## HfWC in P31m, No. 157, neutral tungsten self-interstitial, 27-site supercell
vdW-DF3-opt1 results
average DOS within approximately ±0.4 eV of the Fermi level: 0.452 states/eV per atom

## ScBiS2 in C2/c, No. 15, (010) surface, film thickness 9.1 Å
r²SCAN results
average DOS within approximately ±0.4 eV of the Fermi level: 0.215 states/eV per atom

## InAuZrTe3 in Cmcm, No. 63
SG4 results
average DOS within approximately ±0.4 eV of the Fermi level: 0.244 states/eV per atom

## Sc5NO5 in C2/m, No. 12, neutral vacant scandium site (site 1 of 3), 33-site supercell
vdW-DF3-opt1 results
average DOS within approximately ±0.4 eV of the Fermi level: 0.205 states/eV per atom

## TaCr2 in Fd-3m, No. 227, substitutional sodium impurity at the chromium site, 1/16 substitution
TM results
average DOS within approximately ±0.4 eV of the Fermi level: 0.806 states/eV per atom

## Ta5MoIr6 in Pm, No. 6
MS1 results
average DOS within approximately ±0.4 eV of the Fermi level: 0.681 states/eV per atom

## Ca2SnBiO6 in R3, No. 146, neutral hydrogen interstitial, 30-site supercell
LDA results
average DOS within approximately ±0.4 eV of the Fermi level: 0.093 states/eV per atom

## PtSeTe in P3m1, No. 156
r2SCAN+rVV10+SOC results
average DOS within approximately ±0.4 eV of the Fermi level: 0.353 states/eV per atom

## Hf2TiN2 in C2/m, No. 12, substitutional sulfur impurity at the nitrogen site (next to 5 Hf and 1 Ti), 1/12 substitution
r²SCAN results
average DOS within approximately ±0.4 eV of the Fermi level: 0.403 states/eV per atom

## ScRuGa3 in Pm-3m, No. 221, substitutional cadmium impurity at the gallium site (14-fold site), 1/18 substitution
r2SCAN+D3(BJ)-ATM results
average DOS within approximately ±0.4 eV of the Fermi level: 0.350 states/eV per atom

## Ca2Pt3InGa4 in P-4m2, No. 115, neutral vacant platinum site (8-fold site), 30-site supercell
SCAN+rVV10 results
average DOS within approximately ±0.4 eV of the Fermi level: 0.434 states/eV per atom

## HfPtNi4 in F-43m, No. 216, substitutional cobalt impurity at the platinum site, 1/4 substitution
HISS results
remark: doubtful: the cells may be in different spin or electronic states, so their differences needn't come from the stated change
average DOS within approximately ±0.4 eV of the Fermi level: 0.276 states/eV per atom

## Ti3Ni in Imm2, No. 44, substitutional aluminum impurity at the nickel site, with 20% aluminum
HSE results
average DOS within approximately ±0.4 eV of the Fermi level: 0.673 states/eV per atom

## ScTi2Al4 in I4/mmm, No. 139, neutral scandium self-interstitial, 28-site supercell
AM05 results
average DOS within approximately ±0.4 eV of the Fermi level: 0.824 states/eV per atom

## LaCuNiGe2 in Cmme, No. 67
r2SCAN+SOC results
average DOS within approximately ±0.4 eV of the Fermi level: 0.414 states/eV per atom

## Ta2CrCo3 in R-3m, Fe substituting for Co, 1 in 12
r²SCAN results
average DOS within approximately ±0.4 eV of the Fermi level: 1.134 states/eV per atom